First-principles data

Within MACE-MPA-0 (machine-learned potential), tetragonal HfSi$_{4}$C$_{3}$Ge$_{2}$ (I$\bar{4}$m2) is found to have a formation energy from the elements of 0.11 eV per atom.